Computed values

Within r2SCAN, the (211) surface of ZrRu3C in Pm-3m is found to have a γ_surf of 2.8 J/m^2.

TiNb4Mo3 in Pmmm, orthorhombic was studied in r2SCAN, where its phonon-limited resistivity along the most conductive direction at 300 K equals 14.19 μΩ·cm.

Sr2Ag5Al5 in Pmmm, orthorhombic was studied in r2SCAN, where its calculated density equals 5.77 g cm⁻³, its energy relative to competing phases equals 5 meV per atom, its E_coh equals 3.28 eV/atom and its N(EF) equals 0.37 per eV per atom.

Within MPB, on r2SCAN with the gap of HSE06, ordered BeSn0.5Ge0.5As2 in I-4, tetragonal (remark: the shortest wavelength that was tried) is found to have a shortest wavelength with anomalous dispersion in a waveguide of 1056 nm.

Within r2SCAN, Mg2InN in P63/mmc, hexagonal is found to have an enthalpy of formation of -0.6 eV/atom.

ordered AgGa0.5Al0.5O2 in P-3m1, trigonal (temperature: 300) was studied in HSE06, where its HSE06 BTE lattice thermal conductivity κL in the best-conducting direction at 300 K equals 26.05 W/m-K, its κL,avg (300 K, isotopically pure, BTE, HSE06) equals 26.36 W/m-K, its Γ_4ph/Γ_total of heat-carrying modes (300 K, BTE, HSE06) equals 12.1 %, its mean free path above which phonons carry half of the heat at 300 K (Boltzmann transport, HSE06) equals 41.0 nm, its lattice contribution to the a-axis thermal conductivity at 300 K (HSE06 + BTE) equals 25.87 W/m-K and its κL along b at 300 K (BTE, HSE06) equals 25.87 W/m-K.

SrSiF6 in R-3m, rhombohedral was studied in an optimally tuned hybrid (PBE-based), where its short-range HFX fraction αSR (tuned) equals 46.1 % and its ⟨r²⟩ − ⟨r⟩² of the Wannier function used for tuning equals 0.55 Å².

CuGaCl4 in P-42c, tetragonal was studied in HSE06, where its calculated smallest valence-to-conduction band separation at the same k-point equals 3.84 eV and its calculated electronic band gap Eg with SOC included equals 3.75 eV.

Mg3V2O8 in Cmce, orthorhombic was studied in r2SCAN, where its calculated density equals 3.52 g cm⁻³, its energy relative to competing phases equals -28 meV per atom and its E_coh equals 5.70 eV/atom. Measurements on it find a density of 3.473 g/cm³ (orthorhombic, calculated from unit cell, X-ray).

α-CoV2O6 in C2/m was studied in r2SCAN+U, where its calculated density equals 4.24 g cm⁻³ and its energy relative to competing phases equals -5 meV per atom.

Ba3MgNb2O9 in P-3m1, trigonal was studied in r2SCAN, where its total magnetic moment per atom equals 0.0 μB/atom.

Within r2SCAN, Pb2Lu2O7 in Fd-3m, cubic is found to have a r2SCAN-calculated ε_inf of 5.18.

Within r2SCAN, Bi12AlO20 in I23, cubic is found to have a calculated band gap of 0.0 eV.

Within r2SCAN, Zr3Ga2 in P4/mbm is found to have a calculated density of 6.86 g cm⁻³, an energy relative to competing phases of -10 meV per atom, an E_coh of 5.16 eV/atom and a N(EF) of 0.66 per eV per atom.

a (110)-oriented ScAsS surface in P4/nmm, tetragonal was studied in r2SCAN, where its γ_surf equals 0.6 J/m^2.

NiAlMo2O8 in P1 was studied in r2SCAN+U, where its modulus of rigidity equals 84 GPa and its elastic modulus equals 222 GPa.

wurtz-stannite Li2CdSnS4 was studied in derived from AMSET without the carriers' screening of phonons (r2SCAN's bands fitted to HSE06's, with spin-orbit coupling), and from the phonons' Boltzmann equation (r2SCAN+rVV10), where its maximum n-type thermoelectric figure of merit at 900 K (κL scaled from 300 K) equals 0.158.

Within r2SCAN, GeSi2O6 in C2/c is found to have a r2SCAN phonon thermal conductivity in the a direction at 300 K from Boltzmann transport theory of 4.73 W/m-K, a b-axis κl at T = 300 K obtained by solving the BTE with the r²SCAN functional of 2.93 W/m-K, a lattice contribution to the c-axis thermal conductivity at 300 K from Boltzmann transport theory at the r2SCAN level of 4.55 W/m-K, a phonon mean-free-path at a normalised accumulated thermal conductivity of 0.5 at 300 K (Peierls–Boltzmann equation, r²SCAN) of 6.1 nm, a κL (avg., isotopically pure, 300 K, r2SCAN-BTE) of 4.02 W/m-K and a relative weight of four-phonon processes in the scattering of heat-conducting phonons at 300 K (r2SCAN Boltzmann transport) of 29.8 %.

Within HSE06, Ba3SrNb2O9 in P63/m, hexagonal is found to have a total magnetic moment per atom of 0.0 μB/atom.

Within PBEsol, Pd5Pt2 in C2/m is found to have a modulus of rigidity of 60 GPa and an elastic modulus of 164 GPa.

Tl3O4 in Fd-3m, cubic was studied in r2SCAN, where its total magnetic moment per atom equals 0.0 μB/atom.

YGe3 in Cmcm, orthorhombic was studied in r2SCAN, where its calculated density equals 6.15 g cm⁻³, its energy relative to competing phases equals 41 meV per atom and its N(EF) equals 0.30 per eV per atom.

Within r2SCAN, beta1-Ni3Si is found to have a net transport spin polarization along the majority-spin direction of 0.00 %, a lowest Drude plasma frequency in any crystal direction of 1.96 eV, a largest principal plasma frequency of 1.96 eV, a ρλ product of 24.1 10⁻¹⁶ Ω m², a ρ0λ along the optimal transport axis of 24.1 10⁻¹⁶ Ω m² and a resistivity scaling figure of merit ρ0 × λ (worst axis) of 24.1 10⁻¹⁶ Ω m².

SrLaO2Br in Cmcm was studied in phonons at Γ and the response to a field (r2SCAN), where its static relative permittivity supplied to AMSET equals 23.7 and its effective polar optical phonon energy equals 23 meV.

Within HSE06, La2Pd2O7 in Fd-3m, cubic is found to have a calculated band gap of 2.0 eV.

Within r2SCAN+D4, As4Se3 in Pnma, orthorhombic (remark: with a line 88% as strong at 247 cm⁻¹) is found to have a wavenumber of the most intense infrared absorption band of 239 cm⁻¹.

Within r2SCAN, KSbS2 in P21/c, monoclinic is found to have an ion-clamped dielectric constant of 5.47.

Within Ziman's formula (on r2SCAN's electron-phonon coupling, with PBEsol's spin-orbit correction), CuAu2AsTe4 in I-42m is found to have a temperature coefficient of the phonon-limited resistivity at 300 K (r2SCAN, with any spin-orbit correction) of 0.340 % per K.

Within r2SCAN, FeCo7 in Fm-3m, cubic is found to have a highest magnetic moment on any atom of 2.93 Bohr magnetons, a magnetisation μ0M of 2.06 T, a Fermi-level spin polarization magnitude of 59 % and an energy of the lowest non-ferromagnetic order relative to the ferromagnetic state of 162 meV per magnetic atom.

Within HSE06, β-HfMo2O8 is found to have a calculated band gap of 4.4 eV.

a (102)-oriented AgBiOTe surface in P4/nmm, tetragonal was studied in r2SCAN, where its γ_surf equals 0.4 J/m^2.

CoSb2O6 in P-31m, trigonal was studied in r2SCAN, where its enthalpy of formation equals -1.4 eV/atom.